Simulation summary

We ran GGA-PBE on the (001) surface of epsilon-Ti2N (P4_2/mnm, no. 136) (film thickness 7.5 Å) and found that its density of states within about 0.2 eV of the Fermi level is 0.942 states/eV per atom.
We ran GGA-PBE on the (001) surface of Ta4C5 (I4/m, no. 87) (film thickness 4.4 Å) (remark: doubtful) and found that its density of states within about 0.2 eV of the Fermi level is 0.124 states/eV per atom.